compound & space group & method & remark & result \\
\hline
MoNb$_2$Ta$_4$ & Cmmm & DFT-PBEsol & - & DOS near E$_F$ (about ±0.4 eV) 0.946 states/eV per atom; arithmetic mean of the Voigt and Reuss shear moduli 48.63 GPa; E$_{Hill}$ 135.1 GPa; ω$_{max}$(Γ) of the simulation cell 319.1 1/cm; ΔH$_{mix}$ relative to Ta$_4$Nb$_3$ (P6/mmm) and Ta$_4$Mo$_3$ (P6/mmm) -4.545 meV per atom; Poisson's ratio ν$_H$ in the Hill approximation 0.389 \\
Ni$_2$PtSi & I4/mcm & DFT-HSE06 & - & DOS near E$_F$ (about ±0.4 eV) 0.295 states/eV per atom \\
V$_{10}$CrMo & C2/m & DFT-r2SCAN & - & DOS near E$_F$ (about ±0.4 eV) 1.338 states/eV per atom; ω$_{max}$(Γ) of the simulation cell 294.5 1/cm; ΔH$_{mix}$ relative to V$_5$Cr (Cmmm) and V$_5$Mo (Cmmm) 5.773 meV per atom \\
Pd$_6$Mg$_4$SbAs & C2/m & DFT (LDA) & - & DOS near E$_F$ (about ±0.4 eV) 0.343 states/eV per atom \\
GaAlPt$_4$Sc$_6$ & C2/m & optB88-vdW & - & DOS near E$_F$ (about ±0.4 eV) 0.608 states/eV per atom \\
ZnAu & Pmma & WC & - & DOS near E$_F$ (about ±0.4 eV) 0.233 states/eV per atom \\
Ta$_2$GeP & Pc & OFR2 & - & DOS near E$_F$ (about ±0.4 eV) 0.575 states/eV per atom \\
YC$_2$ (yttrium dicarbide) & Cmmm & vdW-DF-cx & doubtful: the cells may differ in a second way, such as a distortion that only some of them made, so their differences needn't come from the stated change & DOS near E$_F$ (about ±0.4 eV) 0.319 states/eV per atom \\
LiIrBi2O6 & R3 & DFT-r2SCAN & - & DOS near E$_F$ (about ±0.4 eV) 0.444 states/eV per atom \\
MoNbTi$_2$N$_2$ & P4mm & BEEF-vdW & - & DOS near E$_F$ (about ±0.4 eV) 0.572 states/eV per atom \\
Cu$_4$V & C2/m & DFT-r2SCAN & not the ground state & DOS near E$_F$ (about ±0.4 eV) 0.528 states/eV per atom; arithmetic mean of the Voigt and Reuss shear moduli 54.47 GPa; E$_{Hill}$ 145.7 GPa; ω$_{max}$(Γ) of the simulation cell 270.6 1/cm; maximum site-projected spin moment 1.871 μB; Poisson's ratio ν$_H$ in the Hill approximation 0.337 \\
Nb$_6$CN$_2$ & P$\bar{3}$1m & DFT-HSE06 & - & DOS near E$_F$ (about ±0.4 eV) 0.279 states/eV per atom; arithmetic mean of the Voigt and Reuss shear moduli 132.3 GPa; E$_{Hill}$ 342.9 GPa; elastic stiffness c11 451.7 GPa; elastic stiffness c12 194.5 GPa; elastic stiffness c13 189.4 GPa \\